Simulation summary

P-3m1 ZrTe2(0001) on P-4m2 InGaP2(001) [zincblende (100)], fit 2 by r²SCAN+rVV10 with HSE06 band edges (remark: this method failed a lab check: a barrier's change between two metals on one substrate) => Schottky barrier Φ_n 1.63 eV, Schottky barrier Φ_p 0.151 eV
P4/mmm TiAl(110) on P63/mmc InSe(0001) by r²SCAN+rVV10 with HSE06 band edges (remark: this method failed a lab check: a barrier's change between two metals on one substrate) => Schottky barrier Φ_n 0.457 eV, Schottky barrier Φ_p 0.664 eV
R-3m PtCoO2(01-12) on Fd-3m ZnGa2O4(110) by r²SCAN+rVV10 with HSE06 band edges (remark: this method failed a lab check: a barrier's change between two metals on one substrate) => Schottky barrier Φ_n 1.66 eV, Schottky barrier Φ_p 2.76 eV
Na/InP(110) Schottky contact by r²SCAN with HSE06 band edges (remark: this method failed a lab check: a barrier's change between two contacts on one III–V crystal; this method failed a lab check: a barrier's change between two nitrides or other such compounds on Si or Ge) => Schottky barrier Φ_n -0.0403 eV, Schottky barrier Φ_p 1.38 eV
Tl(0001) on HfGeO₄(112) by r²SCAN+rVV10 with HSE06 band edges (remark: this method failed a lab check: a barrier's change between two metals on one substrate) => Schottky barrier Φ_n 2.80 eV, Schottky barrier Φ_p 3.45 eV
IrO₂(110) on TiO₂(100) (P4₂/mnm), fit 3 by r²SCAN+rVV10 with HSE06 band edges (remark: this method failed a lab check: a barrier's change between two metals on one substrate) => Schottky barrier Φ_n 1.20 eV, Schottky barrier Φ_p 2.17 eV
Pm-3m ScPd3(100) on F-43m BN(100) by r²SCAN+rVV10 with HSE06 band edges (remark: this method failed a lab check: a barrier's change between two metals on one substrate) => Schottky barrier Φ_n 2.74 eV, Schottky barrier Φ_p 3.06 eV
1T'-MoTe₂(001) on ZnRh₂O₄(111) by r²SCAN+rVV10 with HSE06 band edges (remark: this method failed a lab check: a barrier's change between two metals on one substrate) => Schottky barrier Φ_n 1.76 eV, Schottky barrier Φ_p 1.18 eV